Calculated properties

formula, symmetry, case, theory, remark, result
SnSi2O6, C2/c, -0.5% biaxial strain in the (100) plane, DFT-PBEsol, -, "frequency of the lowest Γ-point optical mode (negative values denote imaginary frequencies) 113.4 cm^-1; mean high-frequency relative permittivity 3.105; n_avg (long-wavelength limit, mean over directions) 1.762"
InAlSe₃, P6₃/mmc, -, DFT-PBE, -, frequency of the lowest Γ-point optical mode (negative values denote imaginary frequencies) -79.75 cm^-1
Na₂Ge₂Cl₃Br₃, P-4m2, -, SevenNet-l3i5 (machine-learned potential), -, frequency of the lowest Γ-point optical mode (negative values denote imaginary frequencies) -155.7 cm^-1
YRu₄Al₈, I4/mmm, -, PET-OMat-S (machine-learned potential), -, frequency of the lowest Γ-point optical mode (negative values denote imaginary frequencies) 72.85 cm^-1
PbTa₂O₆, R3, -, MACE-MPA-0 (machine-learned potential), -, frequency of the lowest Γ-point optical mode (negative values denote imaginary frequencies) -32.70 cm^-1
SnHfO₄, Cmmm, -, revPBE, -, frequency of the lowest Γ-point optical mode (negative values denote imaginary frequencies) 113.4 cm^-1
CsInHf₂O₆, P4/mmm, -, MACE-MPA-0 (machine-learned potential), -, frequency of the lowest Γ-point optical mode (negative values denote imaginary frequencies) -106.3 cm^-1
TaNbSb₂, Imm2, -, SevenNet-0+D3(BJ) (machine-learned potential), doubtful: it relaxed to a cell whose proportions differ from the given one's by over 8%, frequency of the lowest Γ-point optical mode (negative values denote imaginary frequencies) 74.11 cm^-1